When ScIr2In in Fm-3m is calculated with PET-OMAD-S (machine-learned potential), the polycrystalline longitudinal sound velocity is 4.632 km s⁻¹, the shear sound speed (polycrystalline) is 2.458 km s⁻¹ and the elastic Debye temperature θD is 322.9 K.